[r2SCAN] CaCo6As4 in #187: ω_p = 1.75 eV, rms Fermi velocity ⟨v_F²⟩^(1/2) = 1.75 ×10⁵ m/s, product of resistivity and mean free path = 33.4 ×10⁻¹⁶ Ω m², smallest principal plasma frequency = 0.94 eV, maximum plasma energy ħω_p = 2.72 eV, ρ × λ (best axis) = 15.6 ×10⁻¹⁶ Ω m²
[r2SCAN] HfZr2N3 in #71: unscreened intraband plasma energy = 8.14 eV, smallest principal Drude plasma energy ħω_p = 7.21 eV, energy of the lowest plasmon mode = 3.35 eV, width of the transparency window above the plasmon = 0.24 eV, plasmonic FOM (−Re ε/Im ε) at 633 nm = 7.4, solar absorptance α_s (opaque) = 11 %